DFT results

At the DFT-PBE level, Ni4MnCu3 in I4/mmm, #139 (+1.5% biaxial strain in the (001) plane) shows a lattice strain perpendicular to the (001) planes of -2.195 %. At the DFT-PBE level, L10 NiZn in P4/mmm (+1% biaxial strain in the (001) plane) shows a lattice strain perpendicular to the (001) planes of -1.612 %.